Formula; Case; Functional; Remark; Mean size of the quadrupole coupling C_Q of ⁷¹Ga (over all) [MHz]; Mean size of the quadrupole coupling C_Q of ⁷¹Ga (over the 18 bonded to 4 O) [MHz]; Mean size of the quadrupole coupling C_Q of ⁷¹Ga (over the 6 bonded to 5 O) [MHz]
amorphous InGaZnO4 (cooled at 270 K/ps); 24 Ga atoms, defect-free, quenched sample 3; DFT-r2SCAN; "such values missed their lab check; a learned potential made the glass"; 16.4; 16.5; 16.1